Simulation summary

compound	space group	system	theory	remark	result
tetragonal Ba1 Cs2 F2 Sr1 Te2	#99	-	hybrid DFT (HSE06)	doubtful	hole effective mass (harmonic mean over directions) 1.382 m₀
(110) tetragonal Ag1 Ca3 Mg2 surface	#123	d_slab = 10.5 Å	hybrid DFT (HSE06)	-	work function Φ 2.98 eV
(10-10) stage-1 LiC6 surface	-	d_slab = 11.2 Å	r²SCAN+D3(BJ)	-	average DOS within approximately ±0.2 eV of the Fermi level 0.267 states/eV per atom
Cr2 Ti1	-	(10-10) thin film, thickness of about 8 Å, with substitution of the outermost Cr by Mo	DFT-PBEsol	-	average DOS within approximately ±0.2 eV of the Fermi level 1.024 states/eV per atom
Co2PtCu4	P1	-	optB88-vdW	-	magnetic moment 0.47 μB/atom
HfZr3WC5	R3m	neutral Hf-on-Zr antisite (site 2 of 3), 30-atom cell	v2-sregTM	doubtful: the cells may differ in a second way, such as a distortion that only some of them made, so their differences needn't come from the stated change	average DOS within approximately ±0.4 eV of the Fermi level 0.206 states/eV per atom
tetragonal Au1 In4 Pd15	#123	neutral Pd vacancy (site 5 of 6), supercell size: 40 atoms	DFT (r2SCAN)	-	average DOS within approximately ±0.4 eV of the Fermi level 0.740 states/eV per atom
Ca4Mg3H14	P31m	neutral Mg vacancy, 63-atom cell, from the pure elements	hybrid DFT (HSE06)	doubtful: it includes the strain energy of another functional's geometry	ΔEf 2.73 eV
monoclinic Al3 Ga1 In2 N7 Y1	#8	-	vdW-DF	doubtful: it includes the strain energy of another functional's geometry	formation energy per atom -0.92 eV/atom
orthorhombic Hg2 O3 Zn1	#36	-	hybrid DFT (HSE06)	-	calculated gap between the highest occupied and lowest unoccupied levels 0.079 eV
Cu2MnGaSe4	I-42m	neutral Ga-on-Mn antisite, 32-atom cell	DFT (r2SCAN)	-	average DOS within approximately ±0.4 eV of the Fermi level 0.389 states/eV per atom; spin polarization near EF 45.47 %; net μ_spin per cell 12.04 Bohr magnetons; largest local spin magnetic moment μ_spin 4.267 Bohr magnetons
tetragonal Co2 Ni1 W1	#123	Ag-for-Ni substitution, on 1 of 8 sublattice sites	hybrid DFT (HSE06)	doubtful: the average over energy may be far from the value at the Fermi level itself, and can even change the other way	average DOS within approximately ±0.4 eV of the Fermi level 0.519 states/eV per atom